Calculated properties

harmonic transition-state theory on r2SCAN+rVV10//rev-vdW-DF2 predicts that the reaction SiC* → C* + Si* on Si-terminated CoSi2(111) (remark: the same calculation in rev-vdW-DF2 missed its lab check on barriers) has a log10 of the forward rate constant in s⁻¹ (200 °C) of 0.6, a log10 of the forward rate constant in s⁻¹ (300 °C) of 2.7 and a log10 of the forward rate constant in s⁻¹ (400 °C) of 4.2. harmonic transition-state theory on optB88-vdW//rev-vdW-DF2 predicts that the step in which adsorbed CH<sub>3</sub>C(CH)CHC(CH<sub>3</sub>)CH<sub>2</sub>O and adsorbed O react to give adsorbed CH<sub>3</sub>C(C)CHC(CH<sub>3</sub>)CH<sub>2</sub>O and adsorbed OH on Ru(0001) (remark: the same calculation in rev-vdW-DF2 missed its lab check on barriers) has a log10 of the forward rate constant in s⁻¹ (200 °C, per site at unit coverages) of -1.2, a log10 of the forward rate constant in s⁻¹ (300 °C, per site at unit coverages) of 1.4, a log10 of the forward rate constant in s⁻¹ (400 °C, per site at unit coverages) of 3.2 and a log10 of the backward rate constant in s⁻¹ (300 °C, per site at unit coverages) of 3.9. harmonic transition-state theory on optB88-vdW//rev-vdW-DF2 predicts that the reaction AlBrCl2* → AlCl2* + Br* on Al-terminated Al3Ti(110) (remark: the same calculation in rev-vdW-DF2 missed its lab check on barriers) has a log10 of the forward rate constant in s⁻¹ (200 °C) of 10.9, a log10 of the forward rate constant in s⁻¹ (300 °C) of 11.2, a log10 of the forward rate constant in s⁻¹ (400 °C) of 11.4, a log10 of the backward rate constant in s⁻¹ (300 °C, per site at unit coverages) of 11.8 and a log10 of the reaction probability per collision from the gas (300 °C) of 0.0. harmonic transition-state theory on optB88-vdW//rev-vdW-DF2 gives the decomposition of adsorbed cyclo[CH<sub>2</sub>CH<sub>2</sub>CHCHCH] to adsorbed cyclopentadiene and an adsorbed hydrogen atom on the Al/Co-terminated (110) face of CoAl (remark: the same calculation in rev-vdW-DF2 missed its lab check on barriers) a log10 of the forward rate constant in s⁻¹ (200 °C) of 8.3, a log10 of the forward rate constant in s⁻¹ (300 °C) of 9.0, a log10 of the forward rate constant in s⁻¹ (400 °C) of 9.5 and a log10 of the backward rate constant in s⁻¹ (300 °C, per site at unit coverages) of 3.1. harmonic transition-state theory on RPBE//rev-vdW-DF2 predicts that hydrogen abstraction from CH<sub>3</sub>OH* by acac*, yielding CH<sub>3</sub>O* and Hacac*, on Rh(211) (Hacac: acetylacetone (enol), acac: acetylacetonate) has a log10 of the forward rate constant in s⁻¹ (200 °C, per site at unit coverages) of 4.4, a log10 of the forward rate constant in s⁻¹ (300 °C, per site at unit coverages) of 5.6, a log10 of the forward rate constant in s⁻¹ (400 °C, per site at unit coverages) of 6.5 and a log10 of the backward rate constant in s⁻¹ (300 °C, per site at unit coverages) of 5.1. harmonic transition-state theory on r2SCAN+rVV10//rev-vdW-DF2 predicts that the reaction O2* → 2 O* on Si-terminated NbSi2(10-12) (remark: the same calculation in rev-vdW-DF2 missed its lab check on barriers; it probably has a faster way to split; no saddle, as the path falls straight to the products) has a log10 of the forward rate constant in s⁻¹ (200 °C) of 12.0, a log10 of the forward rate constant in s⁻¹ (300 °C) of 12.1, a log10 of the forward rate constant in s⁻¹ (400 °C) of 12.2 and a log10 of the reaction probability per collision from the gas (300 °C) of 0.0. harmonic transition-state theory on rev-vdW-DF2 gives the reaction star-C4* → CCC* + C* on Al-terminated γ-TiAl(110) (star-C4: three bare carbon atoms around a fourth) (remark: this method missed its lab check on barriers) a log10 of the forward rate constant in s⁻¹ (200 °C) of 1.9, a log10 of the forward rate constant in s⁻¹ (300 °C) of 3.9, a log10 of the forward rate constant in s⁻¹ (400 °C) of 5.3 and a log10 of the backward rate constant in s⁻¹ (300 °C, per site at unit coverages) of -0.4. harmonic transition-state theory on optB88-vdW//rev-vdW-DF2 gives loss of one H atom from adsorbed CH<sub>3</sub>CNCH<sub>3</sub> to the surface, forming CH<sub>3</sub>CNCH<sub>2</sub>* and H*, on Al-terminated CuAl<sub>2</sub>(001) (θ phase) (remark: the same calculation in rev-vdW-DF2 missed its lab check on barriers) a log10 of the forward rate constant in s⁻¹ (200 °C) of 4.8, a log10 of the forward rate constant in s⁻¹ (300 °C) of 6.1, a log10 of the forward rate constant in s⁻¹ (400 °C) of 7.0 and a log10 of the backward rate constant in s⁻¹ (300 °C, per site at unit coverages) of 7.8. harmonic transition-state theory on r2SCAN+rVV10//rev-vdW-DF2 predicts that the dissociation of adsorbed MoO(NH<sub>3</sub>) into adsorbed Mo(NH<sub>3</sub>) and O on Mo/N-terminated β-Mo<sub>2</sub>N(001) (remark: the same calculation in rev-vdW-DF2 missed its lab check on barriers) has a log10 of the forward rate constant in s⁻¹ (200 °C) of 0.4, a log10 of the forward rate constant in s⁻¹ (300 °C) of 2.6, a log10 of the forward rate constant in s⁻¹ (400 °C) of 4.2 and a log10 of the backward rate constant in s⁻¹ (300 °C, per site at unit coverages) of 9.3. harmonic transition-state theory on RPBE//rev-vdW-DF2 gives the surface reaction W((CH<sub>3</sub>)<sub>3</sub>CN)2(ads) → W((CH<sub>3</sub>)<sub>3</sub>CN)(ads) + (CH<sub>3</sub>)<sub>3</sub>CN(ads) on W(110) (remark: no saddle, and the path may rise further) a log10 of the forward rate constant in s⁻¹ (200 °C) of 0.9, a log10 of the forward rate constant in s⁻¹ (300 °C) of 2.9 and a log10 of the forward rate constant in s⁻¹ (400 °C) of 4.4. harmonic transition-state theory on optB88-vdW//rev-vdW-DF2 gives SiF<sub>3</sub>* → SiF<sub>2</sub>* + F* on Mo(110) (remark: the same calculation in rev-vdW-DF2 missed its lab check on barriers) a log10 of the forward rate constant in s⁻¹ (200 °C) of 7.1, a log10 of the forward rate constant in s⁻¹ (300 °C) of 8.1, a log10 of the forward rate constant in s⁻¹ (400 °C) of 8.8 and a log10 of the backward rate constant in s⁻¹ (300 °C, per site at unit coverages) of 9.8. harmonic transition-state theory on RPBE//rev-vdW-DF2 gives the surface reaction SiClF<sub>2</sub>(ads) → SiF<sub>2</sub>(ads) + Cl(ads) on C49-TiSi<sub>2</sub>(021) with Si termination (lattice parameters a < c < b) (remark: no saddle was found on the path) a log10 of the forward rate constant in s⁻¹ (200 °C) of 8.8, a log10 of the forward rate constant in s⁻¹ (300 °C) of 9.6, a log10 of the forward rate constant in s⁻¹ (400 °C) of 10.2 and a log10 of the backward rate constant in s⁻¹ (300 °C, per site at unit coverages) of 7.3. harmonic transition-state theory on r2SCAN+rVV10//rev-vdW-DF2 predicts that SiHCH₂CHCH₂(ads) → SiCH₂CHCH₂(ads) + H(ads) on Si-terminated IrSi(011) (axes b < a < c) (remark: the same calculation in rev-vdW-DF2 missed its lab check on barriers) has a log10 of the forward rate constant in s⁻¹ (200 °C) of 7.1, a log10 of the forward rate constant in s⁻¹ (300 °C) of 8.2, a log10 of the forward rate constant in s⁻¹ (400 °C) of 8.9 and a log10 of the backward rate constant in s⁻¹ (300 °C, per site at unit coverages) of 8.8. harmonic transition-state theory on rev-vdW-DF2 gives IrCl(CO)<sub>2</sub>* → Ir(CO)<sub>2</sub>* + Cl* on Ir(111) (remark: this method missed its lab check on barriers) a log10 of the forward rate constant in s⁻¹ (200 °C) of 9.9, a log10 of the forward rate constant in s⁻¹ (300 °C) of 10.5, a log10 of the forward rate constant in s⁻¹ (400 °C) of 11.0 and a log10 of the backward rate constant in s⁻¹ (300 °C, per site at unit coverages) of 10.9. harmonic transition-state theory on RPBE//rev-vdW-DF2 gives the reaction C2H6* → C2H5* + H* on Al-terminated RuAl(100) a log10 of the forward rate constant in s⁻¹ (200 °C) of -5.6, a log10 of the forward rate constant in s⁻¹ (300 °C) of -2.8, a log10 of the forward rate constant in s⁻¹ (400 °C) of -0.8, a log10 of the backward rate constant in s⁻¹ (300 °C, per site at unit coverages) of -0.3 and a log10 of the reaction probability per collision from the gas (300 °C) of -17.3. harmonic transition-state theory on RPBE//rev-vdW-DF2 predicts that the dissociation of adsorbed NH into adsorbed H and N on Si-terminated NiSi<sub>2</sub>(111) has a log10 of the forward rate constant in s⁻¹ (200 °C) of 1.7, a log10 of the forward rate constant in s⁻¹ (300 °C) of 3.7, a log10 of the forward rate constant in s⁻¹ (400 °C) of 5.1 and a log10 of the backward rate constant in s⁻¹ (300 °C, per site at unit coverages) of 8.5. harmonic transition-state theory on r2SCAN+rVV10//rev-vdW-DF2 predicts that CHOH* → COH* + H* on Cu(111) (remark: the same calculation in rev-vdW-DF2 missed its lab check on barriers) has a log10 of the forward rate constant in s⁻¹ (200 °C) of 7.6, a log10 of the forward rate constant in s⁻¹ (300 °C) of 8.6, a log10 of the forward rate constant in s⁻¹ (400 °C) of 9.3 and a log10 of the backward rate constant in s⁻¹ (300 °C, per site at unit coverages) of 7.7. harmonic transition-state theory on rev-vdW-DF2 gives the reaction N(CH3)2* → CH3NCH2* + H* on Si-terminated ZrSi2(021) (axes c < a < b) (remark: this method missed its lab check on barriers) a log10 of the forward rate constant in s⁻¹ (200 °C) of 1.1, a log10 of the forward rate constant in s⁻¹ (300 °C) of 3.2, a log10 of the forward rate constant in s⁻¹ (400 °C) of 4.7 and a log10 of the backward rate constant in s⁻¹ (300 °C, per site at unit coverages) of 5.0. harmonic transition-state theory on RPBE//rev-vdW-DF2 gives CH<sub>3</sub>NH* → CH<sub>3</sub>N* + H* on Ni(111) a log10 of the forward rate constant in s⁻¹ (200 °C) of 7.8, a log10 of the forward rate constant in s⁻¹ (300 °C) of 8.9, a log10 of the forward rate constant in s⁻¹ (400 °C) of 9.6 and a log10 of the backward rate constant in s⁻¹ (300 °C, per site at unit coverages) of 4.0. harmonic transition-state theory on RPBE//rev-vdW-DF2 predicts that H<sub>2</sub>* + Cl* → HCl* + H* on the mixed aluminum–scandium-terminated (111) surface of Al<sub>3</sub>Sc has a log10 of the forward rate constant in s⁻¹ (200 °C, per site at unit coverages) of 0.0, a log10 of the forward rate constant in s⁻¹ (300 °C, per site at unit coverages) of 2.1, a log10 of the forward rate constant in s⁻¹ (400 °C, per site at unit coverages) of 3.6 and a log10 of the backward rate constant in s⁻¹ (300 °C, per site at unit coverages) of 10.7. harmonic transition-state theory on r2SCAN+rVV10//rev-vdW-DF2 predicts that CH<sub>3</sub>C(CH<sub>3</sub>)N* → CH<sub>3</sub>C(CH<sub>2</sub>)N* + H* on Ni/Si-terminated NiSi(111) (remark: the same calculation in rev-vdW-DF2 missed its lab check on barriers) has a log10 of the forward rate constant in s⁻¹ (200 °C) of 4.5, a log10 of the forward rate constant in s⁻¹ (300 °C) of 6.1, a log10 of the forward rate constant in s⁻¹ (400 °C) of 7.2 and a log10 of the backward rate constant in s⁻¹ (300 °C, per site at unit coverages) of 0.0. harmonic transition-state theory on optB88-vdW//rev-vdW-DF2 gives the elementary step CH<sub>2</sub>C(CH<sub>2</sub>)N* → CH<sub>2</sub>CN* + CH<sub>2</sub>* on Ni-terminated δ-phase Ni<sub>2</sub>Si(100) (b < a < c setting) (remark: the same calculation in rev-vdW-DF2 missed its lab check on barriers) a log10 of the forward rate constant in s⁻¹ (200 °C) of -1.3, a log10 of the forward rate constant in s⁻¹ (300 °C) of 1.2, a log10 of the forward rate constant in s⁻¹ (400 °C) of 3.0 and a log10 of the backward rate constant in s⁻¹ (300 °C, per site at unit coverages) of 2.9. harmonic transition-state theory on r2SCAN+rVV10//rev-vdW-DF2 predicts that the reaction SiN(C(CH3)(NCH(CH3)2))(CH(CH3)2)* → iPr-amd* + Si* on Co(0001) (iPr-amd: N,N'-diisopropylacetamidinate) (remark: the same calculation in rev-vdW-DF2 missed its lab check on barriers; its magnetic state may differ from rev-vdW-DF2's; the barrier may be far too high, as the path may not begin at the reactant's lowest pose) has a log10 of the forward rate constant in s⁻¹ (200 °C) of 4.2, a log10 of the forward rate constant in s⁻¹ (300 °C) of 5.6, a log10 of the forward rate constant in s⁻¹ (400 °C) of 6.6 and a log10 of the backward rate constant in s⁻¹ (300 °C, per site at unit coverages) of 8.2. harmonic transition-state theory on rev-vdW-DF2 gives the reaction Ti(CH3CH(CH3)O)2(NH)* + H* → Ti(CH3CH(CH3)O)(NH)* + CH3CH(CH3)OH* on N/Ti-terminated TiN(100) (remark: this method missed its lab check on barriers; the saddle is only one stage's, and another may be higher; DFT didn't follow the whole path) a log10 of the forward rate constant in s⁻¹ (200 °C, per site at unit coverages) of -5.1, a log10 of the forward rate constant in s⁻¹ (300 °C, per site at unit coverages) of -2.1 and a log10 of the forward rate constant in s⁻¹ (400 °C, per site at unit coverages) of 0.1. harmonic transition-state theory on r2SCAN+rVV10//rev-vdW-DF2 predicts that the surface reaction AlF(ads) + H(ads) → Al(ads) + HF(ads) on Al-terminated Al<sub>3</sub>Ta(110) (remark: the same calculation in rev-vdW-DF2 missed its lab check on barriers; a lower path, on which other bonds change too, may exist) has a log10 of the forward rate constant in s⁻¹ (200 °C, per site at unit coverages) of -3.4, a log10 of the forward rate constant in s⁻¹ (300 °C, per site at unit coverages) of -0.6, a log10 of the forward rate constant in s⁻¹ (400 °C, per site at unit coverages) of 1.5 and a log10 of the backward rate constant in s⁻¹ (300 °C, per site at unit coverages) of 9.4. harmonic transition-state theory on RPBE//rev-vdW-DF2 predicts that the surface reaction CH<sub>3</sub>* → CH<sub>2</sub>* + H* on the Si-terminated MnP-type RhSi(011) surface (axes b < a < c) has a log10 of the forward rate constant in s⁻¹ (200 °C) of -2.5, a log10 of the forward rate constant in s⁻¹ (300 °C) of 0.0, a log10 of the forward rate constant in s⁻¹ (400 °C) of 1.8 and a log10 of the backward rate constant in s⁻¹ (300 °C, per site at unit coverages) of 8.9. harmonic transition-state theory on r2SCAN+rVV10//rev-vdW-DF2 gives the reaction SiCl2SiCl3* → SiCl3* + SiCl2* on Si-terminated tetragonal MoSi2(112) precovered with 3.2 CH per nm² (A = 1.24 nm²) (remark: the same calculation in rev-vdW-DF2 missed its lab check on clean surfaces' barriers; the barrier may be too high, as the path starts above the reactants' lowest state; the surface itself rearranges) a log10 of the forward rate constant in s⁻¹ (200 °C) of 2.9, a log10 of the forward rate constant in s⁻¹ (300 °C) of 4.5 and a log10 of the forward rate constant in s⁻¹ (400 °C) of 5.7.